DFT results

Compound  Symmetry  System  Functional  Remark  Defect formation enthalpy ΔH_f [eV]
ordered KTa₀.₅Nb₀.₅O₃  No. 123  neutral vacant O site (VO) (next to 1 Nb and 1 Ta), 30-atom supercell, referenced to the pure elements  MACE-MPA-0 (machine-learned potential)  -  4.93
ordered In₀.₅Al₀.₅As₀.₅Sb₀.₅  No. 160  neutral H at an interstitial site (Hᵢ), 28-atom supercell, referenced to the pure elements  PET-MAD-S 1.6 (machine-learned potential)  -  0.56
SnSi7C8  Pm  neutral Si vacancy (site 7 of 7), 32-atom cell, from the pure elements  PET-OMat-S (machine-learned potential)  -  6.94
WVGe₂Si₂  No. 38  neutral Si-on-W antisite defect (Si_W), 36-atom supercell, referenced to the pure elements  PET-MAD-S 1.6 (machine-learned potential)  -  3.65
SnSe₂ (tin diselenide)  -  neutral Se-on-Sn antisite defect (SeSn) in a sheet, Sn-rich case, periodic cell with 36 atoms  DFT (LDA)  doubtful: it includes the strain energy of another functional's geometry  1.91
Cu  Fm-3m  neutral N interstitial, 27-atom cell, from the pure elements  DFT-r2SCAN  doubtful  1.98
RbLiCu2Te2  P-3m1  neutral Cu-on-Li antisite, 24-atom cell, from the pure elements  PBE+D3(BJ)  doubtful: it includes the strain energy of another functional's geometry  1.78
2H-WS2  P63/mmc  neutral H interstitial, 24-atom cell, W-rich  PBE+D3(BJ)  -  1.66
ordered In₀.₂₅Ga₀.₇₅As₀.₅P₀.₅  No. 6  neutral In-on-Ga antisite defect (InGa) (site 2 of 6), 32-atom supercell, referenced to the pure elements  DFT-PBEsol  -  0.39
Si4Ge3Sn  P3m1  neutral Si vacancy (next to 4 Si), 32-atom cell, from the pure elements  PET-OMat-S (machine-learned potential)  -  3.20
Zr3Se4Te2  P3m1  neutral F interstitial, 36-atom cell, from the pure elements  rVV10  -  -2.39
ordered Ga₀.₄Al₀.₆Sb  No. 8  neutral vacant Al site (VAl) (site 2 of 3), 30-atom supercell, referenced to the pure elements  MACE-MPA-0 (machine-learned potential)  -  1.55
TiSiC₂  No. 156  neutral vacant C site (VC) (site 8 of 8), 48-atom supercell, referenced to the pure elements  DFT-PBE  -  1.19
ordered Ga₀.₇₅Al₀.₂₅As  No. 38  neutral As-on-Ga antisite defect (AsGa) (site 2 of 2), 32-atom supercell, referenced to the pure elements  DFT-PBE  doubtful: it includes the strain energy of another functional's geometry  2.08
Ti₄CN₃  No. 166  neutral vacant Ti site (VTi) (next to 3 C and 3 N), 32-atom supercell, referenced to the pure elements  DFT-PBEsol  -  5.90
Hf3Zr2N5  C2/m  neutral Hf vacancy (site 2 of 2), 30-atom cell, from the pure elements  MACE-MPA-0 (machine-learned potential)  -  2.37
Mg₃Se₂Te  No. 164  neutral Se-on-Te antisite defect (SeTe), 54-atom supercell, referenced to the pure elements  DFT-PBEsol  -  -0.94
Zr₂HfN₃  No. 8  neutral vacant N site (VN) (site 6 of 6), 36-atom supercell, referenced to the pure elements  r²SCAN+D3(BJ)-ATM  doubtful: it includes the strain energy of another functional's geometry  3.81
1T-PtSe2  P-3m1  neutral Pt vacancy, 27-atom cell, Pt-rich  rev-vdW-DF2  doubtful: it includes the strain energy of another functional's geometry  1.95
RbLaRu2O6  P4/mmm  neutral O vacancy (site 3 of 3), 30-atom cell, from the pure elements  MACE-MPA-0 (machine-learned potential)  -  3.74
ordered Sn₀.₅Ge₁.₅Pb  No. 119  neutral Ge-on-Sn antisite defect (GeSn), 30-atom supercell, referenced to the pure elements  DFT (LDA)  doubtful: it includes the strain energy of another functional's geometry  0.21
ordered Hf₀.₅Ti₀.₅N  No. 123  neutral vacant N site (VN) (next to 4 Hf and 2 Ti), 32-atom supercell, referenced to the pure elements  DFT-r2SCAN  -  3.87
ordered Hf₀.₅Zr₀.₅SiO₄  No. 119  neutral vacant Si site (VSi) (site 1 of 2), 36-atom supercell, referenced to the pure elements  DFT-PBEsol  doubtful: it includes the strain energy of another functional's geometry  15.21
Ga₃AsSb₂  No. 156  neutral As-on-Sb antisite defect (AsSb) (site 1 of 2), +3% biaxial strain in the (0001) plane (cubic {111}), 24-atom supercell, referenced to the pure elements  DFT-PBE  doubtful: it includes the strain energy of another functional's geometry  -0.53